Calculations on an In atom (bonded to 5 O; 3.10 Å from the defect) at interstitial H (charge -1; as H on metal; nearest metals In at 1.8 Å, Ga at 2.8 Å, In at 3.1 Å, In at 3.1 Å and Zn at 3.2 Å) in low-density amorphous structure of InGaZnO4 at 4.75 grams per cubic centimetre with HSE06 on r2SCAN geometries (remark: such values missed their lab check, which had only other elements; a learned potential made the glass; usually not the lowest form at this charge) yield a C_Q(¹¹⁵In) of 292 MHz.